Ti substituting for Ga (Ti_Ga) in Al1 Ga3 P4 [No. 215] (an ordered alloy) was studied in DD-RSH-CAM, where its minimum Ti–P interatomic distance in charge state +1 equals 2.37 Å, its magnitude of the Ti displacement from its lattice site for defect charge +1 equals 0.02 Å, its minimum Ti–P interatomic distance in charge state 0 equals 2.43 Å, its magnitude of the Ti displacement from its lattice site for defect charge 0 equals 0.01 Å, its minimum Ti–P interatomic distance in charge state -1 equals 2.47 Å and its magnitude of the Ti displacement from its lattice site for defect charge -1 equals 0.01 Å.